DFT results

compound & symmetry & theory & heat of formation [eV/atom] & experimental value \\
\hline
LiMoTe$_2$Cl & R3m & r2SCAN+rVV10 & -0.95 & - \\
A15 Fe & - & DFT (r2SCAN) & 0.08 & - \\
GaSi3O3N3 & P-6m2 & DFT (r2SCAN) & -1.71 & - \\
Na$_2$Si$_{25}$C$_{24}$H$_{15}$I & P1 & DFT (r2SCAN) & -0.26 & - \\
rock-salt ThN & - & r2SCAN+rVV10 & -1.80 & formation enthalpy = -391.2 kJ/mol (298 K) \\
Y-Cu compound Y$_3$Cu$_5$ & P$\bar{6}$2m & DFT (r2SCAN) & -0.16 & - \\
Cs$_2$Rb$_2$Ge$_4$Nb$_2$O$_{15}$ & C2 & DFT (r2SCAN) & -2.20 & - \\
Zr5Pb2B8 & R-3m & DFT (r2SCAN) & -0.85 & - \\
iridium indium tin boride (Ir$_{15}$In$_3$Sn$_4$B$_8$) & P$\bar{6}$2m & DFT (r2SCAN) & -0.27 & - \\
niobium boride (NbB) & Cmcm & DFT (r2SCAN) & -0.77 & - \\
lithium molybdenum sulfide (Li$_2$Mo$_3$S$_4$) & P$\bar{1}$ & DFT (r2SCAN) & -1.04 & - \\
Y$_{12}$Nb$_3$MoO$_{27}$N & P1 & hybrid DFT (HSE06) & -3.29 & - \\